DFT results

Crystal  Symmetry  Case  Theory  out-of-plane strain ε⊥ for the (110) orientation [%]
Ba2HgFeS4  P4/mmm  -0.5% biaxial strain in the (110) plane  GGA-PBEsol  0.253
tetragonal ordered Ba₃Si₀.₅Ge₀.₅O₅  I4̄2m  +1% biaxial strain in the (110) plane  r²SCAN  -0.930
SrPbRu2O6  I-42m  -1% biaxial strain in the (110) plane  GGA-PBEsol  0.963
tetragonal rutile VO₂  -  +2.25% biaxial strain in the (110) plane  GGA-PBEsol  -0.829
tetragonal LiCdPO₄  I4̄  +0.8% biaxial strain in the (110) plane  GGA-PBE  -0.829
tetragonal LaRhGe₃  I4mm  -1.2% biaxial strain in the (110) plane  r²SCAN  1.061
tetragonal Sr₃TiRuO₇  I4mm  -3% biaxial strain in the (110) plane  GGA-PBEsol  2.382
Li2La2Ti3O10  I4/mmm  -1% biaxial strain in the (110) plane  GGA-PBEsol  0.643